DFT results

one-shot HSE06 on r2SCAN+rVV10 orbitals and geometries predicts that a free-standing (112) slab of tetragonal (P42/nmc) ZrO2 with 8 cation layers (orientation given for a 3.6 × 3.6 × 5.2 Å bulk cell, uncapped film at its equilibrium in-plane lattice constants, areas referred to the as-cut film) (remark: not checked against measurements; the film left that phase as it relaxed, and what it became depends on the search) has an excess energy per surface area (mean of both faces, relative to the crystal) of 1.140 J/m² and an energy relative to the bulk monoclinic (P21/c) phase of 425.6 meV per cation.

one-shot HSE06 on r2SCAN+rVV10 orbitals and geometries gives a free-standing (112) film of 7 cation layers cut from tetragonal (P42/nmc) Hf0.5Zr0.5O2 (indexed on a 3.6 × 3.6 × 5.2 Å cell, Hf and Zr in alternate planes, bare) (remark: not checked against measurements; the film left that phase as it relaxed, and what it became depends on the search) an excess energy per surface area (mean of both faces, relative to the crystal) of 1.478 J/m² and an energy relative to the bulk monoclinic (P21/c) phase of 609.3 meV per cation.

PBEsol on r2SCAN+rVV10 geometries gives a free-standing (011) film of 2 cation layers cut from polar orthorhombic (Pmn21) HfO2 (indexed on a 3.4 × 5.1 × 3.8 Å cell, bare, faces named by its polarization as cut) (remark: not checked against measurements; the film left that phase as it relaxed, and what it became depends on the search) an excess energy per surface area (mean of both faces, relative to the crystal) of 1.034 J/m², an energy relative to the bulk monoclinic (P21/c) phase of 815.9 meV per cation and a vacuum level at the polarization's positive face minus that at its negative face of 0.00 eV.